Computed values

compound & space group & case & theory & remark & result \\
\hline
amorphous HfO$_2$ surface with an OH density of 6.7 nm⁻² & - & reaction O-H* + HfI4 → O-HfI3* + HI at a full inhibitor layer of ethanol (bound by EtOH + OH* → C2H5O* + H2O; 5.9 per nm²), lateral cell area: 1.19 nm² & HSE06-D3(BJ)//r2SCAN+rVV10 & not checked against measurements; a lower path may exist; an unconfirmed saddle; one patch of a glass that a learned potential made & ΔE$_{TS}$ (vs. separated reactants) -0.45 eV; transition-state energy relative to the adsorbed state 0.63 eV; transition-state destabilization by the inhibitor (positive if raised), inhibited minus uninhibited surface at their respective best sites 2.16 eV \\
amorphous Cu$_{50}$Ta$_{50}$ with one Ta atom replaced by Mg & - & site average & r²SCAN & this method missed its lab check; a learned potential made the glass; only 1 site gave a value; sites were chosen for an easy hop of the host's atom & Q − Q$_{self}$ for the vacancy hop, with Ta as the self-diffusing atom (barrier difference less binding) -1.21 eV \\
amorphous InGaZnO$_4$ with a low mass density of 5.53 g cm⁻³ & - & O atom (bonded to 4 In; 3.38 Å from the defect) at an O vacancy (charge 0; the missing O was bonded to 2 In, 1 Ga and 1 Zn; nearest metals Ga at 1.4 Å, Zn at 1.6 Å, In at 2.5 Å, In at 2.9 Å and Ga at 3.1 Å) & r²SCAN & not checked against measurements; a learned potential made the glass; with the core hole its sign may differ & initial-state O 1s binding energy relative to the average for oxygen in the defect-free film -0.05 eV; initial-state chemical shift of the O 1s XPS binding energy from the same atom's defect-free value 0.02 eV \\
gaseous n-C5H12 & - & name: pentane & binary-encounter-Bethe (BEB) theory on Hartree-Fock orbitals with an ωB97M-V threshold & not checked against measurements & electron-impact TICS at 100 eV 13.3 Å²; electron-impact TICS at 200 eV 10.5 Å²; electron-impact TICS at 500 eV 6.14 Å²; electron-impact TICS at 1000 eV 3.71 Å² \\
hydrogen interstitial near the heterointerface of an amorphous HfO$_2$ film on amorphous InGa$_3$Zn$_2$O$_8$ & - & amorphous InGa$_3$Zn$_2$O$_8$ layer, 1.4 Å away from interface 1, bonded to 1 oxygen when the charge is +1, and to 1 indium and 1 zinc when it is -1 & HSE & one site in one model; one charge is only metastable; this method missed its lab check & thermodynamic transition level ε(+1/0) relative to the valence band maximum of amorphous InGa$_3$Zn$_2$O$_8$ 5.96 eV; trap depth below the conduction band of amorphous InGa$_3$Zn$_2$O$_8$, +1/0 transition -3.10 eV; thermodynamic transition level ε(+1/0) relative to the valence band maximum of amorphous HfO$_2$ 5.44 eV; trap depth below the conduction band of amorphous HfO$_2$, +1/0 transition 0.11 eV \\
amorphous form of Ga$_2$O$_3$ & - & Ga atom (bonded to 4 O at 1.82 to 1.91 Å), undefected host, quenched structure no. 1 & r2SCAN with semicore states & such values missed their lab check; a learned potential made the glass & ⁷¹Ga QCC (C_Q) 15.0 MHz \\
CH$_2$CH$_2$OH on Cu(111) & - & - & rev-vdW-DF2 & this method missed its lab check & energy of formation from CH$_4$(g), H$_2$O(g) and H$_2$(g) 2.17 eV \\
a-InGaZnO (In:Ga:Zn = 2:2:1) & - & Zn atom (bonded to 5 O at 2.02 to 2.47 Å), undefected host, quenched structure no. 4 & r²SCAN & such values missed their lab check; a learned potential made the glass & ⁶⁷Zn quadrupolar coupling constant C_Q 5.8 MHz; electric field gradient asymmetry parameter 0.66 \\
EtOH adsorbed on bare cubic TaN(100), distorted & - & not dissociated, surface concentration 0.65E14 cm-2 & r2SCAN+rVV10 & the thin slab distorts; the surface is metastable, as it has a lower form & d$_{min}$(O_ads-Ta_surf) 2.22 Å; largest change in carbon-oxygen bond length on adsorption 0.022 Å; largest change in oxygen-hydrogen bond length on adsorption 0.015 Å \\
180° domain wall on the (100) plane of Pca2_1 ZrO$_2$ & - & tetragonal displacement pattern conserved, zero shift between polar layers, (ε$_a$, ε$_b$) = (+3%, 0%) perpendicular to P & LDA on r2SCAN+rVV10 geometries & not checked against measurements & DW energy 236 mJ/m²; barrier to translate the whole wall by one step with each O remaining in its original cation tetrahedron 103.2 mJ/m² \\
isolated Cl adatom on Pt(111) & - & - & GGA-PBEsol & not checked against measurements & atomic adsorption energy with respect to the isolated atom (negative means binding) -3.073 eV \\
3C-SiC & F-43m & Be on C's site & DD-RSH-CAM & a charge may not be stable & photoluminescence linewidth at 300 K for recombination of a valence-band hole with the defect in charge state 0 0.45 eV \\